First-principles data

Compound	Space group	Case	Theory	Remark	Principal ²⁹Si hyperfine value (smallest in size) [MHz]	Principal ²⁹Si hyperfine value (middle in size) [MHz]	Principal ²⁹Si hyperfine value (largest in size) [MHz]
4H-CSi	P6_3mc	Si–Sc complex (Si_C–Sc_Si), 4H polytype, charge 0, spin 1/2, on the quasi-cubic site of C and the quasi-cubic site of Si, about C3v symmetry, nucleus: Si with 4 C at 1.90 Å, 3.22 Å from the atom with the most spin	DFT-HSE06	the isotropic part lacks core polarization	-25.6	-25.6	-26.7
diamond cubic Si	-	S–N complex (S_Si–N_Si), charge 0, spin 1/2, about C3v symmetry, nucleus: Si with 4 Si at 2.35 to 2.38 Å, 3.8 Å from the atom with the most spin, mean of 6 alike	DFT-HSE06	the cell is far too small for this state; sensitive to the k-mesh; the isotropic part lacks core polarization	-13.7	-14.6	-16.1